DFT results

Crystal	Space group	System	Theory	Remark	Result
gas-phase reaction B(OiPr)3 → B(OiPr)2 + OiPr	-	-	CCSD(T)//PBE0-D3(BJ)	not checked against measurements	enthalpy of bond dissociation at 298 K 574.2 kJ/mol
Hf in place of Ti at the 180° domain wall on (100) in tetragonal BaTiO3	-	with a and b clamped to SrTiO3, charge 0, defect at (0.5, 0.5, 0.5) of the non-polar parent's cell, one defect per 65 Å² of wall	r2SCAN+rVV10	not checked against measurements	defect–domain-wall binding energy (positive = attractive) 0.027 eV; magnitude of ΔE between the domains on either side of the wall 0.000 eV
dissociation of adsorbed CH2CH2I into adsorbed CH2CHI and H on Ir(111)	-	-	rev-vdW-DF2	this method missed its lab check	reaction barrier measured from the adsorbed reactant 1.22 eV
methylated a-SiO2 slab modeling SiOCH, bearing 2.8 Si-CH3 groups and 1.4 OH groups per nm²	-	bis(ethylcyclopentadienyl)ruthenium adsorbed on a full inhibitor layer of bis(dimethylamino)dimethylsilane (bound by SiMe2(NMe2)2 + H* → SiC4H12N* + C2H7N; 0.7 per nm²), 1.45 nm² surface unit cell	ωB97M-V//r2SCAN+rVV10	not checked against measurements; one patch of a glass that a learned potential made; the slab may have a lower form	ΔE_ads for the molecularly adsorbed state (negative = stable) -0.88 eV
a shorted capacitor of tetragonal (P4mm) BaTiO3 (001) between Au(001) electrodes	-	17 cation planes thick, ending in TiO2, fcc Au strained to fit the film, abrupt single-domain model, planes counted from the interface that the polarization points away from	r2SCAN+rVV10	not checked against measurements	plane-resolved DOS at E = EF in cation plane no. 1 0.057 per eV per cation; plane-resolved DOS at E = EF in cation plane no. 2 0.0037 per eV per cation; plane-resolved DOS at E = EF in cation plane no. 3 0.018 per eV per cation; plane-resolved DOS at E = EF in cation plane no. 4 0.00045 per eV per cation; plane-resolved DOS at E = EF in cation plane no. 5 0.053 per eV per cation; plane-resolved DOS at E = EF in cation plane no. 6 0.0012 per eV per cation
HfSiO4	No. 141	Si vacancy, charge -1, spin 1/2, about C1 symmetry, nucleus: Hf with 8 O at 1.95 to 2.36 Å, 4.26 Å from the atom with the most spin	DD-PBE0 on HSE06 geometries	-	local spin population from Voronoi analysis 0.002 electrons
CH3OH* + Cl* -> CH3O* + HCl* on Rh (211)	-	-	harmonic transition-state theory on RPBE//rev-vdW-DF2	freeing the products takes more than this barrier; only an estimate, as no saddle converged; a reactant or product has no intact minimum	log10 of the forward reaction rate per site in s⁻¹ at unit coverages and 200 °C 0.7; log10 of the forward reaction rate per site in s⁻¹ at unit coverages and 300 °C 2.9; log10 of the forward reaction rate per site in s⁻¹ at unit coverages and 400 °C 4.5
amorphous Ga2O3	-	Ga atom (bonded to 5 O; 2.33 Å from the defect) at an O vacancy holding one H (charge +1; as H on metal; the missing O was bonded to 3 Ga; nearest metals Ga at 1.9 Å, Ga at 2.2 Å, Ga at 2.3 Å, Ga at 3.3 Å and Ga at 3.7 Å)	r2SCAN meta-GGA	such values missed their lab check; a learned potential made the glass; the sign means little, as η is near 1	⁷¹Ga QCC (C_Q) 25.9 MHz; electric field gradient asymmetry parameter 0.98